Calculated properties

Task: estimate the r2SCAN+U+rVV10 result for Ge1 I6 Mn2 (P3̄1m).
Answer: net magnetization 0.00 T and lowest energy among non-FM spin configurations, referenced to FM -1 meV per magnetic atom